First-principles data

MgFeClI2Br, two-dimensional structure / HSE06 (remark: doubtful: it includes the strain energy of another functional's geometry) / E_mix (reference: MgFeClBr3 and MgFeClI3 sheets of the same type): -4.957 meV per atom